Simulation summary

According to PET-OMAD-S (machine-learned potential), BaPtZnIn [R3m] has a lowest optical phonon frequency at Γ (imaginary shown as negative) of 58.21 cm^-1.
According to GGA-PBEsol, ScCoIr2B2 [Cccm] (-1% biaxial strain in the (010) plane) has a lowest optical phonon frequency at Γ (imaginary shown as negative) of -81.29 cm^-1.
According to r²SCAN, Mg7S2Se3Te2 [R3m] has a lowest optical phonon frequency at Γ (imaginary shown as negative) of 24.84 cm^-1.
According to HSE, Ti3PtN [Pm-3m] (on the lattice of Cr3PtN) has a lowest optical phonon frequency at Γ (imaginary shown as negative) of 198.4 cm^-1.
According to PET-OMAD-S (machine-learned potential), WRu3Cu2 [P4/mmm] has a lowest optical phonon frequency at Γ (imaginary shown as negative) of 78.65 cm^-1.
At the GGA-PBEsol level, kotulskite (PdTe) [P63/mmc] (+1% biaxial strain in the (0001) plane, other dimensions held) shows a lowest optical phonon frequency at Γ (imaginary shown as negative) of 68.01 cm^-1.
According to r²SCAN, CsBr2 [C2/m] (on the lattice of FrBr2) has a lowest optical phonon frequency at Γ (imaginary shown as negative) of 15.35 cm^-1.
At the LDA level, CoAl2 [I4/mmm] shows a lowest optical phonon frequency at Γ (imaginary shown as negative) of 236.9 cm^-1.
According to r²SCAN, PbTl2Se2O8 [R-3m] has a lowest optical phonon frequency at Γ (imaginary shown as negative) of -28.42 cm^-1, a relative permittivity ε_r (electronic contribution, averaged over directions) of 3.895, an orientationally averaged refractive index in the long-wavelength limit of 1.974 and a signed birefringence (n_ε − n_ω) of -0.005.
At the MACE-MPA-0 (machine-learned potential) level, cobalt monoboride [Pnma] (+1.5% shear strain between [001] and [010]) shows a lowest optical phonon frequency at Γ (imaginary shown as negative) of 176.0 cm^-1.
According to r²SCAN, cubic spinel cadmium indate has a lowest optical phonon frequency at Γ (imaginary shown as negative) of 86.53 cm^-1, a relative permittivity ε_r (electronic contribution, averaged over directions) of 4.376, an orientationally averaged refractive index in the long-wavelength limit of 2.092 and a signed birefringence (n_ε − n_ω) of 0.000.
At the GGA-PBEsol level, Ag2CdTiS2Se2 [Fmm2] shows a lowest optical phonon frequency at Γ (imaginary shown as negative) of 32.17 cm^-1.